Simulation summary

DFT (PBEsol) gives the Ta-Nb-Co-Ni compound TaNbCo3Ni3 [Amm2] a net moment of 0.1 μB/atom.